## Sc6BiO12 (R-3, No. 148), neutral argon interstitial, 38-atom supercell, elemental reference states
HSE06 results
remark: doubtful: it includes the strain energy of another functional's geometry
defect formation enthalpy ΔH_f: 2.2 eV

## ZrTiNb2N4 (P3m1, No. 156)
r2SCAN+D3(BJ)-ATM results
ΔH_f: -1.6 eV per atom